Calculated properties

| crystal | symmetry | system | theory | electron effective mass [m0] |
|---|---|---|---|---|
| SnGeSSe | Pm | +1.5% shear strain between [100] and [001] | HLE16 | 0.36 |
| NiAs-type MgTe | P63/mmc | +4.5% biaxial strain in the (0001) plane, other dimensions held | PBEsol | 0.28 |